First-principles data

Sc2W4Ga3C3 (C2/c) by DFT (r2SCAN) => (ρλ)_max (worst transport axis) 29.8 ×10⁻¹⁶ Ω m²